{"compound": "low-density amorphous InGaZnO4 (5.24 g/cm³)", "system": "O atom (neighbours Zn at 1.92 Å (which has 3 O), Ga at 1.92 Å (4 O), Zn at 1.99 Å (4 O); 2.44 Å from the defect) at an O vacancy holding one H (charge +1; as H on metal; the missing O was bonded to 2 Ga and 1 Zn; nearest metals Ga at 1.8 Å, Ga at 2.1 Å, Zn at 2.7 Å, In at 3.6 Å and In at 3.9 Å)", "method": "HSE06 on r²SCAN geometries", "remark": "such values missed their lab check; a learned potential made the glass", "¹⁷O quadrupolar coupling constant C_Q [MHz]": 3.78, "ηQ": 0.24}